Simulation summary

Re diffusion along the bcc Mo Σ5[001](310) STGB; DFT-r2SCAN (remark: this method missed its lab check); segregation energy, E_seg, with respect to the most stable bulk site in Mo (negative for attraction) -0.16 eV